Calculated properties

compound & space group & functional & result \\
\hline
Cl1 O2 S1 Tl1 & P21 & r²SCAN + spin-orbit coupling & valence spin splitting 35 meV; conduction spin splitting 83 meV \\
F1 H2 La1 O2 & P21/m & r²SCAN + spin-orbit coupling & valence spin splitting 0.00 meV; valence spin splitting coefficient α 0.00 eV Å; conduction spin splitting 0.00 meV; conduction spin splitting coefficient α 0.00 eV Å \\
Li1 P1 Se2 & Cc & r²SCAN + spin-orbit coupling & valence spin splitting 27 meV; conduction spin splitting 16 meV \\
Ba8Hf3Sb4O24 & I4/mmm & r²SCAN + spin-orbit coupling & valence spin splitting 0.00 meV; valence spin splitting coefficient α 0.00 eV Å; conduction spin splitting 0.00 meV; conduction spin splitting coefficient α 0.00 eV Å \\
Ag1 Ba2 O4 Sc1 & P4/mmm & r²SCAN + spin-orbit coupling & valence spin splitting 0.00 meV; valence spin splitting coefficient α 0.00 eV Å; conduction spin splitting 0.00 meV; conduction spin splitting coefficient α 0.00 eV Å \\
Bi1 Br1 Mo1 O4 & C2/m & r²SCAN + spin-orbit coupling & valence spin splitting 0.00 meV; valence spin splitting coefficient α 0.00 eV Å; conduction spin splitting 0.00 meV; conduction spin splitting coefficient α 0.00 eV Å \\
Br2 Cs1 H4 N1 & I41/amd & r²SCAN + spin-orbit coupling & valence spin splitting 0.00 meV; valence spin splitting coefficient α 0.00 eV Å; conduction spin splitting 0.00 meV; conduction spin splitting coefficient α 0.00 eV Å \\
Ge1 H1 Na1 & P21/m & r²SCAN + spin-orbit coupling & valence spin splitting 0.00 meV; valence spin splitting coefficient α 0.00 eV Å; conduction spin splitting 0.00 meV; conduction spin splitting coefficient α 0.00 eV Å \\